Computed values

Task: estimate the r2SCAN+rVV10 result for Na2ZnSiTe4 (I-4).
Answer: electron effective mass m* 1.13 mₑ

Q: What does DFT-PBEsol give for YLuO4 (#12) (remark: doubtful)?
A: The electron effective mass m* is 3.01 mₑ.

Task: estimate the SG4 result for Cs2KTl3I6 (Cm).
Answer: electron effective mass m* 0.38 mₑ

Task: estimate the DFT (r2SCAN) result for InGaAl2SbAs3 (#8).
Answer: electron effective mass m* 0.08 mₑ